Within DFT (r2SCAN), Ga substituting for Si (GaSi) in quartz (silica) (P3$_2$21) (net spin 1 μB at charge 0 and 0 μB at charge -1) (remark: from an extrapolated curve; such values missed their lab check) is found to have a Franck–Condon shift d$_{FC}$ in charge state 0, from the geometry of charge state -1 of 0.53 eV and a Huang–Rhys factor on the q = 0 potential energy surface, starting from the q = -1 structure of 8.1.

Within DD-r2SCAN, Te substituting for O (TeO) in m-hafnium oxide (on the O site with 4 Hf neighbours at a mean 2.20 Å, net spin 1 μB at charge +3 and 0 μB at charge +2, in a metastable form at charge +2) (remark: it has rearranged away from the named sites; one charge is never the lowest (negative U); such values missed their lab check) is found to have a Franck–Condon shift d$_{FC}$ in charge state +3, from the geometry of charge state +2 of 1.21 eV, a Huang–Rhys factor on the q = +3 potential energy surface, starting from the q = +2 structure of 38, a ħΩ (charge +3, +3/+2 configuration coordinate) of 27 meV, a Franck–Condon shift d$_{FC}$ in charge state +2, from the geometry of charge state +3 of 1.40 eV, a Huang–Rhys factor on the q = +2 potential energy surface, starting from the q = +3 structure of 45 and a ħΩ (charge +2, +3/+2 configuration coordinate) of 27 meV.

Within DFT (r2SCAN), As substituting for N (AsN) in β-silicon nitride (on the N site with 3 Si neighbours at a mean 1.74 Å, net spin 0 μB at charge -2 and 1 μB at charge -3) (remark: it has rearranged away from the named sites; one charge is never the lowest (negative U); such values missed their lab check) is found to have a Franck–Condon shift d$_{FC}$ in charge state -2, from the geometry of charge state -3 of 1.02 eV, a Huang–Rhys factor on the q = -2 potential energy surface, starting from the q = -3 structure of 41, a ħΩ (charge -2, -2/-3 configuration coordinate) of 21 meV, a Franck–Condon shift d$_{FC}$ in charge state -3, from the geometry of charge state -2 of 1.15 eV, a Huang–Rhys factor on the q = -3 potential energy surface, starting from the q = -2 structure of 42 and a ħΩ (charge -3, -2/-3 configuration coordinate) of 24 meV.

Sb on Si's site next to interstitial H in diamond cubic Si (Fd-3m) (net spin 0 μB at charge +2 and 1 μB at charge +1) was studied in DFT (r2SCAN) (remark: one charge is never the lowest (negative U); the pair isn't bound at some charges; such values missed their lab check), where its Franck–Condon shift d$_{FC}$ in charge state +2, from the geometry of charge state +1 equals 0.05 eV, its Huang–Rhys factor on the q = +2 potential energy surface, starting from the q = +1 structure equals 1.7, its ħΩ (charge +2, +2/+1 configuration coordinate) equals 27 meV, its Franck–Condon shift d$_{FC}$ in charge state +1, from the geometry of charge state +2 equals 0.05 eV, its Huang–Rhys factor on the q = +1 potential energy surface, starting from the q = +2 structure equals 1.7 and its ħΩ (charge +1, +2/+1 configuration coordinate) equals 29 meV.

Ir substituting for Ga (IrGa) in wurtzite gallium nitride (net spin 2 μB at charge 0 and 3 μB at charge -1) was studied in DFT (r2SCAN) (remark: such values missed their lab check), where its Franck–Condon shift d$_{FC}$ in charge state 0, from the geometry of charge state -1 equals 0.61 eV, its Huang–Rhys factor on the q = 0 potential energy surface, starting from the q = -1 structure equals 24, its ħΩ (charge 0, 0/-1 configuration coordinate) equals 21 meV, its Franck–Condon shift d$_{FC}$ in charge state -1, from the geometry of charge state 0 equals 0.62 eV, its Huang–Rhys factor on the q = -1 potential energy surface, starting from the q = 0 structure equals 24 and its ħΩ (charge -1, 0/-1 configuration coordinate) equals 21 meV.

Vanadium substituting for In in bixbyite indium oxide (Ia-3) (on the In site with 6 O neighbours at a mean 2.19 Å, net spin 1 μB at charge +1 and 2 μB at charge 0) was studied in DFT (r2SCAN) (remark: one charge would lose its carrier to a band; from an extrapolated curve; such values missed their lab check), where its Franck–Condon shift d$_{FC}$ in charge state 0, from the geometry of charge state +1 equals 0.73 eV and its Huang–Rhys factor on the q = 0 potential energy surface, starting from the q = +1 structure equals 15.

Within DD-r2SCAN, interstitial Rh in 4H-SiC (P63mc) (net spin 2 μB at charge +1 and 1 μB at charge 0, in a metastable form at charge 0) (remark: the spin is unsure; such values missed their lab check) is found to have a Franck–Condon shift d$_{FC}$ in charge state +1, from the geometry of charge state 0 of 0.85 eV and a Franck–Condon shift d$_{FC}$ in charge state 0, from the geometry of charge state +1 of 1.30 eV.

A Co interstitial defect (Co$_{i}$) in sapphire (alumina) (net spin 0 μB at charge -1 and 1 μB at charge -2) was studied in DFT (r2SCAN) (remark: a lower electronic state was found; one charge would lose its carrier to a band; from an extrapolated curve; such values missed their lab check), where its Franck–Condon shift d$_{FC}$ in charge state -2, from the geometry of charge state -1 equals 2.25 eV.

Within DFT (r2SCAN), Pt substituting for Si (PtSi) in zinc-blende Si$_{0.5}$Ge$_{0.5}$ (an ordered alloy, net spin 1 μB at charge +1 and 2 μB at charge 0) (remark: the same atoms are lower as another defect; the spin is unsure; such values missed their lab check) is found to have a Franck–Condon shift d$_{FC}$ in charge state +1, from the geometry of charge state 0 of 0.04 eV, a Huang–Rhys factor on the q = +1 potential energy surface, starting from the q = 0 structure of 3.5, a ħΩ (charge +1, +1/0 configuration coordinate) of 13 meV, a Franck–Condon shift d$_{FC}$ in charge state 0, from the geometry of charge state +1 of 0.05 eV, a Huang–Rhys factor on the q = 0 potential energy surface, starting from the q = +1 structure of 3.8 and a ħΩ (charge 0, +1/0 configuration coordinate) of 14 meV.

Ga substituting for Hf (GaHf) in ordered Hf$_{0.5}$Zr$_{0.5}$O$_2$ (Pc) (net spin 2 μB at charge +1 and 1 μB at charge 0, in a metastable form at charge +1) was studied in HISS (remark: the same atoms are lower as another defect; such values missed their lab check), where its Franck–Condon shift d$_{FC}$ in charge state +1, from the geometry of charge state 0 equals 1.29 eV, its Huang–Rhys factor on the q = +1 potential energy surface, starting from the q = 0 structure equals 40, its ħΩ (charge +1, +1/0 configuration coordinate) equals 28 meV, its Franck–Condon shift d$_{FC}$ in charge state 0, from the geometry of charge state +1 equals 1.43 eV, its Huang–Rhys factor on the q = 0 potential energy surface, starting from the q = +1 structure equals 42 and its ħΩ (charge 0, +1/0 configuration coordinate) equals 30 meV.

Within HISS, Li substituting for Zr (LiZr) in monoclinic zirconia (P2$_1$/c) (net spin 1 μB at charge 0 and 0 μB at charge -1) (remark: such values missed their lab check) is found to have a Franck–Condon shift d$_{FC}$ in charge state 0, from the geometry of charge state -1 of 1.71 eV, a Huang–Rhys factor on the q = 0 potential energy surface, starting from the q = -1 structure of 41, a ħΩ (charge 0, 0/-1 configuration coordinate) of 38 meV, a Franck–Condon shift d$_{FC}$ in charge state -1, from the geometry of charge state 0 of 1.72 eV, a Huang–Rhys factor on the q = -1 potential energy surface, starting from the q = 0 structure of 41 and a ħΩ (charge -1, 0/-1 configuration coordinate) of 38 meV.

N on O's site in beta-Ga2O3 (C2/m) (on the O site with 3 Ga neighbours at a mean 1.91 Å, net spin 1 μB at charge +2 and 0 μB at charge +1, in a metastable form at charge +1) was studied in hybrid DFT (HSE06) (remark: such values missed their lab check), where its Franck–Condon shift d$_{FC}$ in charge state +2, from the geometry of charge state +1 equals 1.87 eV, its Huang–Rhys factor on the q = +2 potential energy surface, starting from the q = +1 structure equals 61, its ħΩ (charge +2, +2/+1 configuration coordinate) equals 28 meV, its Franck–Condon shift d$_{FC}$ in charge state +1, from the geometry of charge state +2 equals 1.61 eV, its Huang–Rhys factor on the q = +1 potential energy surface, starting from the q = +2 structure equals 51 and its ħΩ (charge +1, +2/+1 configuration coordinate) equals 28 meV.

A substitutional O atom (OGe) in diamond-cubic germanium was studied in hybrid DFT (HSE06) (remark: an unsure finite-size correction; a less sure level; unreliable, as a larger cell changes the relaxation energy greatly; this method missed its lab check on levels), where its d$_{FC}$ (electron capture, initial charge state 0) equals 0.18 eV and its ⟨ħω⟩ (e⁻ capture, initial q = 0) equals 28 meV.

Ir substituting for Ga (IrGa) in IGZO (InGaZnO$_4$) (P2/m) (with its cations ordered, net spin 0 μB at charge +2 and 1 μB at charge +1) was studied in DFT (r2SCAN) (remark: a lower electronic state was found; such values missed their lab check), where its Franck–Condon shift d$_{FC}$ in charge state +2, from the geometry of charge state +1 equals 0.92 eV, its Huang–Rhys factor on the q = +2 potential energy surface, starting from the q = +1 structure equals 28, its ħΩ (charge +2, +2/+1 configuration coordinate) equals 27 meV, its Franck–Condon shift d$_{FC}$ in charge state +1, from the geometry of charge state +2 equals 1.07 eV, its Huang–Rhys factor on the q = +1 potential energy surface, starting from the q = +2 structure equals 31 and its ħΩ (charge +1, +2/+1 configuration coordinate) equals 29 meV.

Pt on Ga's site in zinc-blende GaAs (F-43m) (net spin 2 μB at charge +1 and 3 μB at charge 0) was studied in HISS (remark: the spin is unsure; such values missed their lab check), where its Franck–Condon shift d$_{FC}$ in charge state +1, from the geometry of charge state 0 equals 0.11 eV, its Huang–Rhys factor on the q = +1 potential energy surface, starting from the q = 0 structure equals 7.1, its ħΩ (charge +1, +1/0 configuration coordinate) equals 14 meV, its Franck–Condon shift d$_{FC}$ in charge state 0, from the geometry of charge state +1 equals 0.12 eV, its Huang–Rhys factor on the q = 0 potential energy surface, starting from the q = +1 structure equals 7.6 and its ħΩ (charge 0, +1/0 configuration coordinate) equals 15 meV.